Computed values

At the r2SCAN-D4//PBE0-D3(BJ) level, the gas-phase reaction Al(CH3CH(CH3)O)(CH3)2 → AlH(CH3)2 + CH3C(CH3)O (remark: the same calculation in ωB97M-V missed its lab check on main-group barriers; the saddle lies below the separated products) shows an activation enthalpy at 298 K (one step) of 121.2 kJ/mol.

At the ωB97M-V//ωB97X-D3(BJ) level, gas-phase CH3CH2I activation by RhCl(CO)2 through oxidative addition to yield Rh(C2H5)ClI(CO)2 (remark: this method missed its lab check on activation energies; backside and radical paths weren't searched) shows an activation enthalpy at 298 K relative to the separated reactants on the singlet surface of 13.0 kJ/mol.